With DFT-r2SCAN, we obtain for an O atom (neighbours Ga at 1.83 Å (which has 4 O), Zn at 1.89 Å (4 O), In at 2.08 Å (3 O); 3.51 Å from the defect) at an O vacancy holding one H (charge 0; as H on metal; the missing O was bonded to 4 Zn; nearest metals Zn at 1.8 Å, Zn at 2.2 Å, Zn at 2.8 Å, Zn at 2.9 Å and In at 3.4 Å) in amorphous In-Ga-Zn oxide (In:Ga:Zn = 1:3:6) (remark: a learned potential made the glass; it may ionize in a larger cell; this form is never the stable one in HSE06) a net s spin on the atom (in its PAW sphere) of 0.011 electrons and a net p spin on the atom (in its PAW sphere) of 0.057 electrons.

With DFT-r2SCAN, we obtain for an In atom (neighbours O at 2.10, 2.11, 2.14, 2.16, 2.31 and 2.37 Å; nearest metal In at 2.99 Å; 4.02 Å from the defect) at an O vacancy with one H 3.3 Å away (charge 0; as H on metal; the missing O was bonded to 2 In, 1 Ga and 1 Zn; the metals nearest to the vacant site are In at 1.9 Å, In at 2.0 Å, In at 2.6 Å, In at 2.8 Å and Ga at 3.4 Å) in amorphous In-Ga-Zn-O (In:Ga:Zn = 2:3:1) (remark: a learned potential made the glass; this form is never the stable one in HSE06) a net s spin on the atom (in its PAW sphere) of 0.002 electrons, a net p spin on the atom (in its PAW sphere) of 0.000 electrons and a net d spin on the atom (in its PAW sphere) of 0.000 electrons.